First-principles data

We ran r²SCAN on SrSbO2Te in #63 and found that its tellurium 5s occupation number per atom is 1.9, its occupied Te 5s band center relative to the valence band maximum is -10.19 eV, its tellurium 5p occupation number per atom is 4.6 and its occupied Te 5p band center relative to the valence band maximum is -1.50 eV.